Computed values

r2SCAN meta-GGA gives Cu₂NiSi (#119) an average net Bader charge per Cu atom of 0.00 e, an average net Bader charge per Ni atom of -0.18 e and an average net Bader charge per Si atom of 0.17 e.
r2SCAN meta-GGA gives BaHfO₉Si₃ (#188) an average electron effective mass of 0.67 m₀.
r2SCAN meta-GGA predicts that LaCr4N4 (I4/m) has a reflectivity (450 nm) of 39 %, a reflectivity (550 nm) of 44 %, a reflectivity (633 nm) of 47 % and a reflectivity (650 nm) of 48 %.
r2SCAN meta-GGA gives C₆IrK₃N₆ (#60) a minimum C–N interatomic distance of 1.16 Å, a minimum Ir–C interatomic distance of 2.01 Å and a minimum K–N interatomic distance of 2.79 Å.
r2SCAN meta-GGA predicts that Eu₃GaO₆ (#36) has a C11 of 218 GPa, a C12 of 73.8 GPa, a C13 of 90.0 GPa, a C22 of 217 GPa, a C23 of 89.0 GPa and a C33 of 269 GPa.
r2SCAN meta-GGA gives Ba₂Ni₂Zn₇ (#2) a Vzz(Ba) of -8.63 ×10²¹ V/m², a ηQ(Ba) of 0.59, a magnitude of e²qQ/h at the Ba site of 49.2 MHz, a max. NQR freq. (Ba) of 26.0 MHz, a Vzz(Ni) of -2.10 ×10²¹ V/m² and a ηQ(Ni) of 0.37.
r2SCAN meta-GGA gives RhSe₆Ti₃ (#148) a resistivity–mean free path product along the worst axis of 26.7 ×10⁻¹⁶ Ω m².
r2SCAN meta-GGA predicts that SSc₂Te (#160) has an imaginary part of the interband dielectric function at 3 eV of 7.1 and an imaginary part of the interband dielectric function at 5 eV of 6.2.
r2SCAN meta-GGA gives B₂PTa₃ (#194) a PDOS(EF) of tantalum 5d orbitals per eV per atom of Ta of 0.28, a PDOS(EF) of boron 2p orbitals per eV per atom of B of 0.081 and a PDOS(EF) of phosphorus 3p orbitals per eV per atom of P of 0.082.
r2SCAN meta-GGA gives HfMg₄Zn₅ (#123) a plasma frequency ωp of 5.45 eV, a root mean square (RMS) electron velocity on the Fermi surface of 8.14 ×10⁵ m/s, a ρ0λ product of 14.4 ×10⁻¹⁶ Ω m², a lowest plasma frequency ωp of 4.40 eV, a largest principal plasma frequency of 5.91 eV and a ρλ product along the best axis of 12.8 ×10⁻¹⁶ Ω m².
r2SCAN meta-GGA gives AlCr₂V₂ (#12) a minimum V–Cr interatomic distance of 2.57 Å and an Al–Al nearest-neighbor distance of 2.60 Å.
r2SCAN meta-GGA predicts that BiInIrO6 (P-31c) has a formation enthalpy of -1.2 eV per atom.
r2SCAN shifted to the HSE06 gap predicts that CaGa₃LaO₇ (#4) has a real part of the refractive index for E ∥ b at 589 nm of 1.83, a n (E ∥ c, λ = 589 nm) of 1.83 and a refractive index n along [100] at λ = 589 nm of 1.85.
r2SCAN meta-GGA gives Y2Zn5Ga (Cmcm) an elastic shear modulus of 45.0 GPa, a Young's modulus E of 115 GPa, a Poisson's ratio (μ) of 0.27, a mass per unit volume of 6.45 g/cm3, a bulk modulus B of 83.9 GPa and an elastic anisotropy index Aᵁ of 0.55.
r2SCAN meta-GGA gives Ca₃Ge₄Ru₂ (#12) a real part of the dielectric function at 633 nm of 2.3 and an ε2 at 633 nm of 14.
r2SCAN meta-GGA predicts that F₆Fr₂Yb (#189) has a mean Bader basin volume V_Bader of Fr of 35.6 Å^3, a mean Bader basin volume V_Bader of Yb of 11.3 Å^3 and a mean Bader basin volume V_Bader of F of 14.3 Å^3.